Simulation summary

cinnabar-type cadmium telluride, gold-for-cadmium substitution, 1-in-12 replacement
functional: MS-B86bl
remark: doubtful: it includes the strain energy of another functional's geometry
substitution energy: 1.14 eV

CoSn2 (cobalt distannide) in I4/mcm, zinc-for-cobalt substitution, 1-in-8 replacement
functional: PET-OMat-S (machine-learned potential)
substitution energy: 0.50 eV